Compound, Space group, Method, Bare plasma frequency ω_pl [eV], Fermi-surface rms average of v_F [×10⁵ m/s], Figure of merit ρ_0λ [×10⁻¹⁶ Ω m²], Minimum plasma energy ħω_p [eV], Largest intraband plasma frequency [eV], ρλ product along the best axis [×10⁻¹⁶ Ω m²]
Zr2NiIr3Si4, No. 115, r2SCAN, 3.86, 4.57, 15.7, 3.27, 4.12, 13.7
Ru2MnAl, No. 123, r2SCAN, 4.79, 4.39, 9.88, 4.57, 5.20, 8.86
La8Co3Pt2, No. 12, r2SCAN, 1.87, 2.45, 37.4, 1.58, 2.17, 29.0
Sc4NiCu2Ag, No. 166, r2SCAN, 4.78, 4.83, 10.9, 4.67, 4.83, 10.7
YCu4ZnGa2, R-3m, r2SCAN, 6.03, 7.47, 10.8, 4.84, 6.54, 9.58
Ba2AgAu3Ga4, No. 115, r2SCAN, 4.21, 5.26, 16.0, 3.50, 4.52, 12.9
YAgAu2Zn2, No. 164, r2SCAN, 5.80, 8.05, 12.4, 5.04, 6.14, 11.4
Y2IrPtIn4, No. 38, r2SCAN, 4.08, 5.25, 16.4, 3.90, 4.39, 15.2
KFeUSe3, Cmcm, r²SCAN+rVV10, 1.52, 2.74, 60.6, 0.17, 1.92, 37.0
Ti4CoC2, No. 63, r2SCAN, 2.49, 2.77, 23.8, 1.67, 3.55, 12.7
CoTiRuO6, No. 163, r²SCAN+U, 1.14, 1.37, 55.1, 0.99, 1.40, 41.6
Zr3CoRu2, P4/mmm, r2SCAN, 4.26, 5.07, 15.2, 4.04, 4.37, 15.0
WCr2Al, Imm2, r2SCAN, 0.53, 2.37, 441, 0.41, 0.67, 287
Sc8IrIn2, Immm, r2SCAN, 2.12, 2.48, 29.6, 1.63, 2.62, 19.8
Co6AlGe, No. 123, r2SCAN, 5.22, 4.30, 9.34, 5.18, 5.23, 9.07
La2Pd3Zn5, No. 72, r2SCAN, 3.53, 4.37, 19.0, 3.27, 3.77, 16.5
Sc8P3NS3, R-3m, r2SCAN, 2.93, 3.26, 20.6, 2.72, 3.03, 19.5
Zr5Si3S, No. 193, r2SCAN, 2.60, 3.75, 28.9, 2.29, 3.13, 20.2
La2InSn5, Pbam, r2SCAN, 5.12, 7.52, 15.3, 5.08, 5.17, 15.1
Y2Bi, No. 139, r²SCAN+rVV10, 2.84, 3.38, 22.5, 2.11, 3.14, 19.2
Ba8Ag2AuN, No. 10, r2SCAN, 1.60, 2.42, 50.2, 1.47, 1.78, 42.0
Ca3Ag6Sn5, No. 71, r2SCAN, 4.18, 6.29, 19.5, 3.33, 5.02, 15.7
Sr2Au4GaSn3, No. 115, r2SCAN, 5.21, 7.91, 15.0, 4.48, 5.54, 13.1
Mg4RhPd3, R-3m, r2SCAN, 5.31, 8.57, 17.2, 5.28, 5.35, 17.1